Calculated properties

Within PET-OMat-S (machine-learned potential), rhombohedral ordered In₀.₂₅Ga₀.₇₅As₀.₂₅Sb₀.₇₅ (R3m) is found to have a polycrystalline shear modulus in the Voigt-Reuss-Hill approximation of 23.97 GPa, an E_Hill of 60.68 GPa, an elastic stiffness c11 of 76.87 GPa, an elastic stiffness c12 of 27.45 GPa, an elastic stiffness c13 of 22.48 GPa and an elastic stiffness c33 of 90.36 GPa.